First-principles data

Within DFT-r2SCAN, TmH2 (Fm-3m) is found to have a mean on site force constant (Tm) of 154 N/m and a mean on site force constant (H) of 69 N/m. Within r²SCAN+U+rVV10, CrInCl6 (No. 5) (remark: without LO-TO splitting) is found to have a top optical phonon of 347 cm⁻¹. Within r²SCAN+rVV10, MgCaSrSbAs (No. 36) (T = 600 K) is found to have a cubic forces at classical thermal displacements percent of harmonic of 26, a four phonon percent of heat carrying phonons scattering of 9 and a tunnelling percent of conductivity of 10. Within DFT-r2SCAN, YRu2Si2 (I4/mmm) is found to have a resistivity rise at 300 K of 0.38 % per K, a resistivity at 77 K of 2.1 μΩ cm, a resistivity of 8nm wire along best of three axes at 300 K of 22 μΩ cm, a current weighted mean free path at 300 K of 9.1 nm, a Drude lifetime at 300 K of 15 fs and an electronic thermal conductivity by Wiedemann Franz at 300 K of 48 W/(m K). As2S3 (No. 12) was studied in r²SCAN+SOC (remark: The undoped crystal's own electrons and holes change the coefficient by 10 μV/K or more up to 10¹⁹ per cm³ at 900 K, and the second set's often at heavier doping and lower temperature too. Those values hang on the gap, and on giving electrons and holes the same relaxation time. r2SCAN usually makes a gap too narrow. HSE06 gives these bands a gap of 1.42 eV), where its undoped conductivity over relaxation time (best conducting, 600 K) equals 0.0033 ×10¹⁸ per Ω m s, its undoped conductivity over relaxation time (best conducting, 900 K) equals 0.14 ×10¹⁸ per Ω m s, its undoped conductivity over relaxation time (second, 600 K) equals 0.00050 ×10¹⁸ per Ω m s, its undoped conductivity over relaxation time (second, 900 K) equals 0.020 ×10¹⁸ per Ω m s, its undoped conductivity over relaxation time (third, 600 K) equals 0.00033 ×10¹⁸ per Ω m s and its undoped conductivity over relaxation time (third, 900 K) equals 0.012 ×10¹⁸ per Ω m s. Within HSE06+SOC, electrons as charge carriers in ordered Cd0.5Zn0.5SnAs2 (No. 82) is found to have a Seebeck coefficient at 600 K (doping 1e+18 per cm³) of -188 μV/K and a Seebeck coefficient at 600 K (doping 1e+19 per cm³) of -73 μV/K. BeRbF3 (No. 19) was studied in DFT-r2SCAN, where its highest phonon frequency equals 1016 cm-1, its highest longitudinal phonon frequency at gamma equals 1016 cm-1, its mean phonon frequency equals 334 cm-1, its Debye temperature of the mean phonon frequency equals 640 K, its widest phonon gap equals 64 cm-1 and its zero point energy equals 62.0 meV/atom. Within DFT-r2SCAN, TbKP4O12 (No. 4) is found to have a refractive indices for light polarised (along b) of 1.598, a refractive indices for light polarised (at θ = 48° from z and φ = 0° from x) of 1.611 and a refractive indices for light polarised (at θ = 42° from z and φ = 180° from x) of 1.617. Within HSE06+SOC, holes in Ti6Ba2O11N2 (No. 8) is found to have a highest power factor over relaxation time (300 K) of 15 ×10¹⁰ W/(m K² s), a highest power factor over relaxation time (600 K) of 19 ×10¹⁰ W/(m K² s) and a highest power factor over relaxation time (900 K) of 23 ×10¹⁰ W/(m K² s). Within r²SCAN+SOC, electrons as charge carriers in ordered HgSe0.75S0.25 (No. 31) (remark: The undoped crystal's own electrons and holes change the coefficient by 10 μV/K or more up to 10¹⁸ per cm³ at 300 K, up to 10¹⁹ at 600 K and up to 10¹⁹ at 900 K, and the second set's often at heavier doping and lower temperature too. Those values hang on the gap, and on giving electrons and holes the same relaxation time. r2SCAN usually makes a gap too narrow. HSE06 gives these bands a gap of 0.01 eV) is found to have a Seebeck coefficient at 600 K (doping 1e+18 per cm³) of -73 μV/K and a Seebeck coefficient at 600 K (doping 1e+19 per cm³) of -85 μV/K. Within r²SCAN+rVV10, ZnCa2Sb2 (No. 72) (remark: without LO-TO splitting) is found to have a top optical phonon of 209 cm⁻¹. Within DFT-r2SCAN, GaAgGeO4 (No. 82) (T = 300 K) is found to have a frequency below which heat is carried in 100 nm grains (50%) of 55 cm-1 and a frequency below which heat is carried in 100 nm grains (90%) of 183 cm-1. TiMn3O8 (No. 186) (T = 300 K) was studied in r²SCAN+U, where its median free path (heat carriers) equals 120 nm, its median speed (heat carriers) equals 4.0 km/s and its median lifetime (heat carriers) equals 25 ps. Within DFT-r2SCAN, WCoLa3O6S3 (No. 176) is found to have a highest polar longitudinal frequency of 635 cm-1. Within DFT-r2SCAN, Ti2Ni2GeSb (I-42d) (at 600 K) (remark: metallic, and in good metals electrons carry most of the heat; the lattice part leaves out scattering by electrons, so may be too high) is found to have a lattice thermal conductivity of 4.8 W/(m K), an isotopically pure lattice thermal conductivity of 4.8 W/(m K), a lattice thermal conductivity in 100 nm grains of 3.5 W/(m K), a lattice thermal diffusivity of 1.9 mm²/s, an isochoric heat capacity of 2.54 MJ/(m³ K) and a heat capacity weighted anharmonic linewidth percent of frequency of 1.3. ScAgSe2 (No. 164) was studied in DFT-r2SCAN, where its vibrational free energy (50 K) equals 23 meV/atom, its vibrational free energy (100 K) equals 17 meV/atom, its vibrational free energy (200 K) equals -9 meV/atom, its vibrational free energy (298 K) equals -46 meV/atom, its vibrational free energy (600 K) equals -203 meV/atom and its vibrational free energy (1000 K) equals -472 meV/atom. Holes in GaCu2BSe4 (No. 82) was studied in HSE06+SOC, where its Seebeck coefficient at 300 K (doping 1e+18 per cm³) equals 479 μV/K, its Seebeck coefficient at 300 K (doping 1e+19 per cm³) equals 289 μV/K, its Seebeck coefficient at 300 K (doping 1e+20 per cm³) equals 139 μV/K and its Seebeck coefficient at 300 K (doping 1e+21 per cm³) equals 55 μV/K. Within HSE06+SOC, electrons as charge carriers in In2Te2S (No. 109) is found to have a Seebeck coefficient at 900 K (doping 1e+18 per cm³) of -663 μV/K, a Seebeck coefficient at 900 K (doping 1e+19 per cm³) of -466 μV/K, a Seebeck coefficient at 900 K (doping 1e+20 per cm³) of -281 μV/K and a Seebeck coefficient at 900 K (doping 1e+21 per cm³) of -116 μV/K. Holes in ordered CdSnSb0.5P1.5 (No. 5) was studied in HSE06+SOC, where its highest power factor over relaxation time (with a coefficient of at least 100 microvolt per K, 300 K) equals 6.8 ×10¹⁰ W/(m K² s) and its highest power factor over relaxation time (with a coefficient of at least 100 microvolt per K, 600 K) equals 29 ×10¹⁰ W/(m K² s). Sr10(PO4)6S (P-3) was studied in DFT-r2SCAN, where its thermal pressure at 300 K (a) equals 2.5 MPa/K, its thermal pressure at 300 K (b) equals 2.5 MPa/K and its thermal pressure at 300 K (c) equals 2.9 MPa/K. ScCeO3 (No. 62) was studied in r²SCAN+U, where its rms displacement along one axis at 0 K (Ce) equals 0.034 Å, its rms displacement along one axis at 0 K (Sc) equals 0.039 Å and its rms displacement along one axis at 0 K (O) equals 0.059 Å. Within r²SCAN+U, MoGaMnO6 (No. 102) (T = 600 K) is found to have a lattice thermal conductivity of 7.6 W/(m K), an isotopically pure lattice thermal conductivity of 7.7 W/(m K), a lattice thermal conductivity in 100 nm grains of 5.7 W/(m K), a lattice thermal diffusivity of 2.0 mm²/s, an isochoric heat capacity of 3.73 MJ/(m³ K) and a heat capacity weighted anharmonic linewidth percent of frequency of 3.1. Electrons as charge carriers in ReTeS (No. 216) was studied in r²SCAN+SOC (remark: The undoped crystal's own electrons and holes change the coefficient by 10 μV/K or more up to 10¹⁹ per cm³ at 300 K, up to 10²⁰ at 600 K and up to 10²¹ at 900 K, and the second set's often at heavier doping and lower temperature too. Those values, of which some even have their sign reversed, hang on the gap, and on giving electrons and holes the same relaxation time. r2SCAN usually makes a gap too narrow. HSE06 gives these bands a gap of 0.43 eV), where its Seebeck coefficient at 300 K (doping 1e+18 per cm³) equals -58 μV/K, its Seebeck coefficient at 300 K (doping 1e+19 per cm³) equals -262 μV/K, its Seebeck coefficient at 300 K (doping 1e+20 per cm³) equals -121 μV/K and its Seebeck coefficient at 300 K (doping 1e+21 per cm³) equals -55 μV/K. Within r²SCAN+U, double perovskite Sc2MnNiO6 (T = 300 K) is found to have a frequency below which heat is carried (50%) of 80 cm-1 and a frequency below which heat is carried (90%) of 289 cm-1.